gaseous CH3C≡CH, name: propyne by ωB97X-D3(BJ) => CH group charge (Hirshfeld) -0.04 e, Hirshfeld charge on the C atom not bonded to H -0.08 e, CH$_{3}$ group charge (Hirshfeld) 0.12 e